First-principles data

Mn4Os2Zn2C in P4/mmm / r²SCAN / total magnetic moment per atom 1.45 μ_B/atom
TiRu2O6 in I4/mmm / r²SCAN / calculated density 6.93 g/cm3 / E_compound − E_competing phases 216 meV atom⁻¹ / atomization energy per atom 5.50 eV atom⁻¹